Crystal  Symmetry  System  Functional  Remark  Result
indium gallium arsenide (InGaAs₂)  P3m1  -  GGA-PBE  -  lowest optical phonon at the zone centre (negative if imaginary) 45.69 cm⁻¹
PbSi2C2Sn  Imm2  -  MACE-MPA-0 (machine-learned potential)  without LO-TO splitting  highest zone-center phonon 705 cm-1
Li2BaSrH6  P4/mmm  -  PET-MAD-S 1.6 (machine-learned potential)  -  bulk modulus 37 GPa
cadmium zinc oxide (Cd₄ZnO₅)  R-3m  -0.8% biaxial strain in the (0001) plane  GGA-PBEsol  -  strain normal to the (0001) plane 0.835 %